cubic NaMoTl$_2$F$_6$ in Fm-3m, biaxially strained by +2% in the (111) plane
functional: PBEsol+DMFT
largest local d moment surviving at long times in the paramagnet: 2.861 μB
largest instantaneous d-shell magnetic moment: 2.957 μB

tetragonal Ni$_6$SiAs in P4/mmm
functional: PBEsol+DMFT
largest local d moment surviving at long times in the paramagnet: 0.077 μB
largest instantaneous d-shell magnetic moment: 1.009 μB
mass enhancement m*/m: 1.409

NiIn2 in Fm-3m
functional: PBEsol+DMFT
largest local d moment surviving at long times in the paramagnet: 0.039 μB
largest instantaneous d-shell magnetic moment: 0.943 μB
mass enhancement m*/m: 1.147

B2 CoGa in Pm-3m
functional: PBEsol+DMFT
largest local d moment surviving at long times in the paramagnet: 0.211 μB
largest instantaneous d-shell magnetic moment: 1.370 μB
mass enhancement m*/m: 1.484

hexagonal ordered Hf$_{0.5}$Ti$_{0.5}$As$_{0.5}$P$_{0.5}$ in P-6m2
functional: PBEsol+DMFT
largest local d moment surviving at long times in the paramagnet: 0.086 μB
largest instantaneous d-shell magnetic moment: 1.611 μB
mass enhancement m*/m: 1.111

trigonal Nb$_2$Fe in P-3m1, under an applied pressure of 2.5 GPa
functional: PBEsol+DMFT
largest local d moment surviving at long times in the paramagnet: 0.471 μB
largest instantaneous d-shell magnetic moment: 1.839 μB
mass enhancement m*/m: 1.424

CrTiSi3C5 in P3m1, -0.5% biaxial strain in the (0001) plane
functional: PBEsol+DMFT
largest local d moment surviving at long times in the paramagnet: 1.785 μB
largest instantaneous d-shell magnetic moment: 2.413 μB

cubic YNi in Pm-3m, fixed YPt cell
functional: PBEsol+DMFT
largest local d moment surviving at long times in the paramagnet: 0.094 μB
largest instantaneous d-shell magnetic moment: 1.014 μB
mass enhancement m*/m: 1.254

WRuIr2 in I4/mmm
functional: PBEsol+DMFT
largest local d moment surviving at long times in the paramagnet: 0.124 μB
largest instantaneous d-shell magnetic moment: 1.537 μB
mass enhancement m*/m: 1.080

rhombohedral Ti$_2$AlC in R-3m
functional: PBEsol+DMFT
largest local d moment surviving at long times in the paramagnet: 0.074 μB
largest instantaneous d-shell magnetic moment: 1.550 μB
mass enhancement m*/m: 1.099

MgVO2 in C2/m, +2% uniaxial strain along [100], other dimensions held
functional: PBEsol+DMFT
largest local d moment surviving at long times in the paramagnet: 2.892 μB
largest instantaneous d-shell magnetic moment: 2.970 μB

tetragonal VPtO$_4$ in I4$_1$md
functional: PBEsol+DMFT
remark: not the ground state
largest local d moment surviving at long times in the paramagnet: 0.993 μB
largest instantaneous d-shell magnetic moment: 1.576 μB
mass enhancement m*/m: 5.023

tetragonal ordered PdNi$_2$Zn$_{0.5}$Cd$_{2.5}$ in I4/mmm
functional: PBEsol+DMFT
largest local d moment surviving at long times in the paramagnet: 0.069 μB
largest instantaneous d-shell magnetic moment: 0.898 μB
mass enhancement m*/m: 1.285

orthorhombic TaWMo$_2$P$_4$ in Amm2
functional: PBEsol+DMFT
largest local d moment surviving at long times in the paramagnet: 0.077 μB
largest instantaneous d-shell magnetic moment: 1.718 μB
mass enhancement m*/m: 1.046

YHfRuIr in I4/mmm
functional: PBEsol+DMFT
largest local d moment surviving at long times in the paramagnet: 0.083 μB
largest instantaneous d-shell magnetic moment: 1.451 μB
mass enhancement m*/m: 1.071

TiAl2Si in I-4m2
functional: PBEsol+DMFT
largest local d moment surviving at long times in the paramagnet: 0.054 μB
largest instantaneous d-shell magnetic moment: 1.651 μB
mass enhancement m*/m: 1.115

YCoGe in P4/nmm
functional: PBEsol+DMFT
largest local d moment surviving at long times in the paramagnet: 0.303 μB
largest instantaneous d-shell magnetic moment: 1.447 μB
mass enhancement m*/m: 1.316

orthorhombic Zr$_2$FeRh in Cmmm
functional: PBEsol+DMFT
largest local d moment surviving at long times in the paramagnet: 0.702 μB
largest instantaneous d-shell magnetic moment: 1.823 μB
mass enhancement m*/m: 1.722

YCo2SiSb in I4mm
functional: PBEsol+DMFT
largest local d moment surviving at long times in the paramagnet: 0.366 μB
largest instantaneous d-shell magnetic moment: 1.390 μB
mass enhancement m*/m: 1.659

orthorhombic CoCuAl$_2$ in Cmme
functional: PBEsol+DMFT
largest local d moment surviving at long times in the paramagnet: 0.040 μB
largest instantaneous d-shell magnetic moment: 1.326 μB
mass enhancement m*/m: 1.218

tetragonal LiLaCoAl$_2$ in P4/mmm
functional: PBEsol+DMFT
largest local d moment surviving at long times in the paramagnet: 0.176 μB
largest instantaneous d-shell magnetic moment: 1.317 μB
mass enhancement m*/m: 1.200

trigonal CoAuIn$_3$ in P3m1
functional: PBEsol+DMFT
largest local d moment surviving at long times in the paramagnet: 0.187 μB
largest instantaneous d-shell magnetic moment: 1.399 μB
mass enhancement m*/m: 1.336

rhombohedral YVN$_2$ in R-3m
functional: PBEsol+DMFT
largest local d moment surviving at long times in the paramagnet: 0.677 μB
largest instantaneous d-shell magnetic moment: 1.841 μB
mass enhancement m*/m: 1.796

half-Heusler TaRuSb, +1.2% [001] uniaxial strain
functional: PBEsol+DMFT
largest local d moment surviving at long times in the paramagnet: 0.000 μB
largest instantaneous d-shell magnetic moment: 1.440 μB

TiVGe in I4/mmm, -0.5% uniaxial strain along [100]
functional: PBEsol+DMFT
largest local d moment surviving at long times in the paramagnet: 0.183 μB
largest instantaneous d-shell magnetic moment: 1.853 μB
mass enhancement m*/m: 1.242

hexagonal ordered Mo$_{0.5}$W$_{0.5}$Rh$_3$ in P-6m2
functional: PBEsol+DMFT
largest local d moment surviving at long times in the paramagnet: 0.093 μB
largest instantaneous d-shell magnetic moment: 1.796 μB
mass enhancement m*/m: 1.157

tetragonal W$_4$MoC$_4$ in I4/m, fixed Ta$_4$MoC$_4$ cell
functional: PBEsol+DMFT
largest local d moment surviving at long times in the paramagnet: 0.131 μB
largest instantaneous d-shell magnetic moment: 1.761 μB
mass enhancement m*/m: 1.039

L12 Ni$_3$Sn in Pm-3m
functional: PBEsol+DMFT
largest local d moment surviving at long times in the paramagnet: 0.092 μB
largest instantaneous d-shell magnetic moment: 0.986 μB
mass enhancement m*/m: 1.600

orthorhombic titanium(II) telluride (TiTe) in Pnma
functional: PBEsol+DMFT
largest local d moment surviving at long times in the paramagnet: 0.310 μB
largest instantaneous d-shell magnetic moment: 1.714 μB
mass enhancement m*/m: 1.402

cubic MgTiIrIn in F-43m
functional: PBEsol+DMFT
largest local d moment surviving at long times in the paramagnet: 0.044 μB
largest instantaneous d-shell magnetic moment: 1.645 μB

tetragonal Mn$_4$Al$_3$Si in P4/mmm
functional: PBEsol+DMFT
largest local d moment surviving at long times in the paramagnet: 2.046 μB
largest instantaneous d-shell magnetic moment: 2.614 μB

monoclinic MgRuSi$_2$O$_6$ in C2/m
functional: PBEsol+DMFT
largest local d moment surviving at long times in the paramagnet: 0.021 μB
largest instantaneous d-shell magnetic moment: 0.838 μB